Computed values

Ga6P2As3Sb (P-4m2), +3% biaxial strain in the (001) plane
functional: GFN1-xTB (tight binding)
remark: without LO-TO splitting
ω_max(Γ): 300 1/cm

gamma-caesium lead triiodide (Pnma), uniaxial strain ∥ [100]: -0.8%
functional: r2SCAN
remark: without LO-TO splitting
ω_max(Γ): 116 1/cm